DFT results

| Compound | Space group | Functional | Largest single-site spin moment (m_max) [μ_B] |
|---|---|---|---|
| B6Co21V2 | #225 | PBE | 1.600 |
| GeNiO4Zn | #62 | r²SCAN | 1.690 |